1T-HfTe2 (P-3m1) by rVV10 -> DOS within ~0.4 eV of E_F 0.291 states/eV per atom
LaY3GePTe2 (Pm) by r²SCAN -> DOS within ~0.4 eV of E_F 0.285 states/eV per atom, max. Γ phonon freq. (computed cell) 267.9 1/cm, formation energy referenced to the P2/m phases of La4GePTe2 and Y4GePTe2 6.904 meV atom⁻¹
Ca10CuAg (I4/mmm), under biaxial strain of +1.2% in the (110) plane by HISS -> DOS within ~0.4 eV of E_F 0.789 states/eV per atom, ΔE vs. the undeformed cell 1.652 meV atom⁻¹, mean biaxial stress (tension positive) 0.518 GPa
TiNb5Fe4Pd2 (I4/mmm) by r²SCAN -> DOS within ~0.4 eV of E_F 0.710 states/eV per atom, max. Γ phonon freq. (computed cell) 339.1 1/cm
Mg3HgRhNi (C2) by r²SCAN -> DOS within ~0.4 eV of E_F 0.416 states/eV per atom, Hill-averaged shear modulus G_H 28.54 GPa, VRH-averaged elastic modulus E 72.35 GPa, max. Γ phonon freq. (computed cell) 318.5 1/cm, formation energy referenced to the I422 phases of Mg4RhNi and Hg4RhNi -35.27 meV atom⁻¹, Hill-averaged Poisson ratio 0.267
ZrTe (P4/nmm) by optB88-vdW -> DOS within ~0.4 eV of E_F 0.634 states/eV per atom
Pd4Ge (P2/m) by HISS -> DOS within ~0.4 eV of E_F 0.275 states/eV per atom
HfZr3V4Ge4 (I4mm) by PBEsol -> DOS within ~0.4 eV of E_F 0.490 states/eV per atom
Pb3Hg5S6Se2 (P3m1), on the lattice of Cd3Hg5S6Se2 by r2SCAN+rVV10+SOC -> DOS within ~0.4 eV of E_F 0.116 states/eV per atom
TiNb3Ru (R3m) by MS0 -> DOS within ~0.4 eV of E_F 0.894 states/eV per atom, formation energy referenced to the R-3m phases of Ti4Ru and Nb4Ru 33.32 meV atom⁻¹
ordered Al0.625In0.375 (Amm2) by r²SCAN (remark: doubtful: it relaxed to a cell whose proportions differ from the given one's by over 8%) -> DOS within ~0.4 eV of E_F 0.413 states/eV per atom, max. Γ phonon freq. (computed cell) 331.8 1/cm, enthalpy of mixing ΔH_mix with respect to pure P63/mmc aluminum and P63/mmc indium 172.9 meV atom⁻¹
fcc La by LDA -> DOS within ~0.4 eV of E_F 1.600 states/eV per atom
FePdPt2 (P4/mmm) by rVV10 -> DOS within ~0.4 eV of E_F 1.098 states/eV per atom, spin polarization near the Fermi level -43.01 %, maximum local spin moment 3.146 μ_B
Ti6CN5 (P-6m2) by HSE06 (remark: doubtful) -> DOS within ~0.4 eV of E_F 0.217 states/eV per atom, spin polarization near the Fermi level 34.52 %
Ba3SrZn4In4 (Pm) by PBEsol -> DOS within ~0.4 eV of E_F 0.630 states/eV per atom, Hill-averaged shear modulus G_H 16.81 GPa, VRH-averaged elastic modulus E 43.26 GPa, max. Γ phonon freq. (computed cell) 143.2 1/cm, formation energy referenced to the C2/m phases of BaZnIn and SrZnIn 5.069 meV atom⁻¹, Hill-averaged Poisson ratio 0.287
Ca2AlF8 (C2/m), +4.5% shear deformation between [100] and [010] by LDA -> DOS within ~0.4 eV of E_F 1.070 states/eV per atom
NbSe2 (P63/mmc) by GFN1-xTB (tight binding) -> DOS within ~0.4 eV of E_F 1.004 states/eV per atom
ZrScV10 (C2/m) by HISS -> DOS within ~0.4 eV of E_F 0.939 states/eV per atom
B4N2AsP (Pm) by rSCAN -> DOS within ~0.4 eV of E_F 0.021 states/eV per atom
Ru5Ge (P2/m) by LDA -> DOS within ~0.4 eV of E_F 1.069 states/eV per atom
HfTi2Pt9 (P-3m1) by HSE06 -> DOS within ~0.4 eV of E_F 0.313 states/eV per atom, max. Γ phonon freq. (computed cell) 217.0 1/cm, formation energy referenced to the Pm-3m phases of TiPt3 and HfPt3 9.311 meV atom⁻¹
Ta3VSn4 (Amm2) by r²SCAN -> DOS within ~0.4 eV of E_F 0.702 states/eV per atom, max. Γ phonon freq. (computed cell) 215.7 1/cm, formation energy referenced to the I4/mmm phases of VSn and TaSn 18.60 meV atom⁻¹
rock-salt HgSe (Fm-3m) by vdW-DF-cx -> DOS within ~0.4 eV of E_F 0.436 states/eV per atom, max. Γ phonon freq. (computed cell) 172.1 1/cm
LaZnAl2Ge (Fmm2) by r²SCAN -> DOS within ~0.4 eV of E_F 0.437 states/eV per atom, max. Γ phonon freq. (computed cell) 299.1 1/cm
TiMo3S4Te4 (P3m1), +0.5% [11-20] uniaxial strain by OFR2 -> DOS within ~0.4 eV of E_F 0.344 states/eV per atom
Mo2WRu3Ni6 (C2/m), -3.6% equibiaxial strain in (001), other strain components zero by rev-vdW-DF2 -> DOS within ~0.4 eV of E_F 0.810 states/eV per atom
Al4Sb3N (Cm) by r2SCAN+D3(BJ)+SOC -> DOS within ~0.4 eV of E_F 0.181 states/eV per atom
ZrTiTa4Mo6 (C2/m) by optPBE-vdW -> DOS within ~0.4 eV of E_F 1.069 states/eV per atom
LaYGaGe (C2) by HSE06 -> DOS within ~0.4 eV of E_F 0.569 states/eV per atom
Ba2Sr2InGa3Al4 (I4mm), +1.5% shear strain between [110] and [001] by MS1 -> DOS within ~0.4 eV of E_F 0.299 states/eV per atom
SnPb (P4/mmm) by PBEsol -> DOS within ~0.4 eV of E_F 0.479 states/eV per atom, Hill-averaged shear modulus G_H 11.42 GPa, VRH-averaged elastic modulus E 31.93 GPa, max. Γ phonon freq. (computed cell) 81.83 1/cm, Hill-averaged Poisson ratio 0.398, longitudinal sound speed in the polycrystalline material 2.653 km s⁻¹
Lu2Pt2Ga (C2/m) by PBEsol -> DOS within ~0.4 eV of E_F 0.598 states/eV per atom, max. Γ phonon freq. (computed cell) 228.3 1/cm